DFT results

An O vacancy holding one H (charge 0; as H on metal; the missing O was bonded to 1 In and 3 Zn; nearest metals Zn at 1.9 Å, Zn at 2.2 Å, Zn at 2.2 Å, In at 2.7 Å and Zn at 3.1 Å) in amorphous In-Zn mixed oxide with a molar In-to-Zn ratio of 1:5 was studied in HSE06 on r2SCAN geometries (remark: not checked against measurements; a learned potential made the glass; it may ionize in a larger cell; this form is never the stable one in HSE06), where its standard deviation of the full EPR spectrum due to In, Ga and H hyperfine splittings equals 271.9 mT, its square root of the second central moment of the full EPR spectrum due to In, Ga and H hyperfine interactions without the nucleus contributing most equals 12.4 mT and its unpaired-spin participation ratio relative to the cell size (about 150 atoms) equals 0.057. An O vacancy holding one H (charge 0; as H on metal; the missing O was bonded to 3 In; nearest metals In at 2.0 Å, In at 2.1 Å, Ga at 2.4 Å, In at 2.6 Å and Ga at 3.1 Å) in amorphous InGaZnO_x (In/Ga/Zn molar ratio 2/3/1) was studied in r²SCAN (remark: not checked against measurements; a learned potential made the glass; it may ionize in a larger cell; this form is never the stable one in HSE06), where its standard deviation of the full EPR spectrum due to In, Ga and H hyperfine splittings equals 114.8 mT, its square root of the second central moment of the full EPR spectrum due to In, Ga and H hyperfine interactions without the nucleus contributing most equals 32.8 mT and its unpaired-spin participation ratio relative to the cell size (about 170 atoms) equals 0.034. Within r²SCAN, an O vacancy holding one H (charge 0; as H on metal; the missing O was bonded to 4 Zn; nearest metals Zn at 2.0 Å, Zn at 2.0 Å, Zn at 2.1 Å, Zn at 2.3 Å and Zn at 3.5 Å) in amorphous Ga-Zn mixed oxide with a molar Ga-to-Zn ratio of 1:5 (remark: not checked against measurements; a learned potential made the glass; it may ionize in a larger cell; this form is never the stable one in HSE06) is found to have a standard deviation of the full EPR spectrum due to In, Ga and H hyperfine splittings of 1.6 mT, a square root of the second central moment of the full EPR spectrum due to In, Ga and H hyperfine interactions without the nucleus contributing most of 1.0 mT and an unpaired-spin participation ratio relative to the cell size (about 150 atoms) of 0.056.